{"compound": "thermal ALD recipe for Rh on Rh(111) that doses dicarbonyl(cyclopentadienyl)rhodium(I), CH₃CH₂I and H₂ in that order", "system": "doses: 10 Pa for 2 s then 100 Pa for 10 s then 100 Pa for 10 s, with 5 s purges", "method": "a mean-field microkinetic model on RPBE//rev-vdW-DF2 (worse than guessing on published processes)", "remark": "this model missed its lab check; the model has no sink for the precursor's carbon, so any that stays limits growth; self-limited growth, with solid C favoured", "net Rh GPC at 300 °C [atoms/nm²]": 0.63, "net Rh GPC at 400 °C [atoms/nm²]": 2.2}
{"compound": "Rh(CH₂CHCH₂)₃/SiH₂I₂ thermal ALD process for RhSi on Si-terminated RhSi(011) (MnP type, b < a < c setting)", "system": "doses: 10 Pa for 2 s then 100 Pa for 10 s, with 5 s purges", "method": "a mean-field microkinetic model on r²SCAN+rVV10//rev-vdW-DF2 (worse than guessing on published processes)", "remark": "this model missed its lab check; growth from the precursor alone may be false; the precursor already loosens a ligand as it lands; the model has no sink for the precursor's carbon, so any that stays limits growth; self-limited growth, with solid SiC favoured", "net Rh GPC at 200 °C [atoms/nm²]": 2.9, "net Si GPC at 200 °C [atoms/nm²]": 3.8}